Computed values

At the r²SCAN level, M-fergusonite NbLuO4 ((001) biaxial strain, ε_∥ = +2%, ε_⊥ = 0) (remark: without LO-TO splitting) shows a highest-frequency Γ mode without LO–TO splitting of 795 cm-1.

At the PBEsol level, SnInCuTe3Se in P1 shows a min. optical phonon freq. at Γ (imag. as negative) of 49.89 cm-1.

At the HSE06 level, Al2In3NP4 in Imm2 (remark: doubtful: it includes the strain energy of another functional's geometry) shows an E_f of -0.44 eV per atom.

At the MACE-MPA-0 (machine-learned potential) level, Rh2MgO6 in P-31m shows an elastic constant C44 of 52.92 GPa, a Voigt-Reuss-Hill Poisson ratio ν_VRH of 0.282, an isotropic aggregate V_P of 5.981 km s⁻¹, an isotropic aggregate V_S of 3.297 km s⁻¹ and an elastic-constant Debye temperature T_D of 487.6 K.